Crystal; Space group; Functional; Remark; Mixing enthalpy with respect to I4/mmm YZrAs and I4/mmm YTaAs [meV/atom]
orthorhombic Y₂ZrTaAs₂; Immm; LAK; doubtful: it includes the strain energy of another functional's geometry; 18.38